First-principles data

* La2Ir4RhGe3 (P-4m2), neutral Ir-on-Ge antisite (4-fold site), 30-atom cell: HSE12s DOS near EF (about ±0.4 eV) 0.456 states/eV per atom
* tetragonal BeAg2SnS4(100) surface (I-4, No. 82), film 8.4 angstroms in thickness: HISS (remark: doubtful: it includes the strain energy of another functional's geometry) surface energy σ 0.86 J m-2
* tetragonal Sr2RuGaN (P4/mmm, No. 123), Vac_Sr^{0} center, 30-atom supercell: HSE DOS near EF (about ±0.4 eV) 0.395 states/eV per atom
* tetragonal ZrTiSi(100) surface (P4/nmm, No. 129), film 5.6 angstroms in thickness: r²SCAN surface energy σ 2.30 J m-2
* monoclinic YSeO3F (P21/c, No. 14), P_O center (3-fold site), on 1 of 12 sublattice sites: GGA-PBEsol (remark: doubtful: the result may have an error that comes from the set-up or the analysis) largest local spin magnetic moment μ_spin 0.396 μB
* tetragonal CoNi2Cu(100) surface (I4/mmm, No. 139), film 3.5 angstroms in thickness: r²SCAN surface energy σ 2.18 J m-2
* monoclinic EuPt2Si2 (C2/m, No. 12), Sb_Si center, on 1 of 12 sublattice sites: r²SCAN ΔE_sub 0.66 eV
* monoclinic Zr3Ti2NbNi9 (Cm, No. 8): r²SCAN formation enthalpy -0.25 eV per atom
* 6H-BaFeO3 (P63/mmc, No. 194), Re_Fe center (site 1 of 2), on 1 of 6 sublattice sites: DFT-LDA DOS near EF (about ±0.4 eV) 0.393 states/eV per atom, spin polarization around the Fermi energy -20.20 %, total spin moment per cell 16.99 μB, largest local spin magnetic moment μ_spin 3.478 μB
* monoclinic AuTe2Cl(010) surface (Cm, No. 8), film 8.0 angstroms in thickness: vdW-DF2 (remark: doubtful: it includes the strain energy of another functional's geometry) surface energy σ 0.29 J m-2
* hexagonal Y6Ga2Al (P-62m, No. 189): r²SCAN DOS near EF (about ±0.4 eV) 1.135 states/eV per atom
* triclinic Cd3HgZnS5 (P1, No. 1), Ga_Cd center (site 1 of 3), on 1 of 9 sublattice sites: r²SCAN ΔE_sub 0.81 eV